| compound | symmetry | case | functional | remark | enthalpy of formation [eV per atom] |
|---|---|---|---|---|---|
| SnGeO4 | Cmmm | - | HSE06 | - | -1.69 |
| BaSrS6 | C2 | 1:1 superlattice | LDA | doubtful: it includes the strain energy of another functional's geometry | -1.18 |
| Ti3Sn | Pm-3m | - | PBEsol | - | -0.32 |
| AgInSeS | R-3m | 2:2 superlattice | r2SCAN | - | -0.50 |
| TlRbLi2Te2 | P4mm | - | r2SCAN-L | doubtful: it includes the strain energy of another functional's geometry | -0.99 |
| MnPtNi2 | I-4m2 | - | PBEsol | not the ground state | -0.16 |
| ScTi2Co | P2_1/m | - | MS-PBEl | doubtful: it includes the strain energy of another functional's geometry | -0.16 |
| Sc2InS | P6_3/mmc | - | HSE06 | doubtful: it includes the strain energy of another functional's geometry | -1.29 |
| ZrNiAuSi2 | I-4m2 | - | vdW-DF | doubtful: it includes the strain energy of another functional's geometry | -0.33 |
| CaTiSb2 | R-3m | - | PET-OMat-S (machine-learned potential) | - | -0.63 |
| ZnPd3 | P6_3/mmc | - | r2SCAN | doubtful: it includes the strain energy of another functional's geometry | -0.31 |
| BaSrZn2Si2 | P4mm | - | r2SCAN | - | -0.41 |
| Co6NiPt | P4/mmm | 2:2 superlattice | PBEsol | - | 0.02 |
| SrCaRh2O2 | Pmmm | 2:2 superlattice | PBEsol | - | -1.29 |
| Ti2GaZn3 | R-3m | - | LDA | doubtful: it includes the strain energy of another functional's geometry | -0.28 |
| CaPt2Sb2 | P4/nmm | - | MS-PBEl | doubtful: it includes the strain energy of another functional's geometry | -0.76 |
| BaSrFe2Co2P4 | C222 | 1:1 superlattice | PBEsol | - | -0.94 |
| LaCeCu2Si2 | P-6m2 | 2 + 2 superlattice | PBEsol | - | -0.58 |
| LaKF4 | P4/mmm | - | r2SCAN | - | -4.04 |
| ScHf2P | Cmcm | - | HSE06 | - | -0.84 |
| Cu2Al3 | P-3m1 | - | r2SCAN+SOC | doubtful: it includes the strain energy of another functional's geometry | -0.20 |
| In2GaAlSb2As2 | Cm | 2 + 2 superlattice | PBEsol | - | -0.16 |
| Ba2PtCuBiSb | P-6m2 | 1 + 1 superlattice | BLYP | doubtful: it includes the strain energy of another functional's geometry | -0.82 |
| LaNiSnSi | Cmcm | - | LDA | doubtful: it includes the strain energy of another functional's geometry | -0.79 |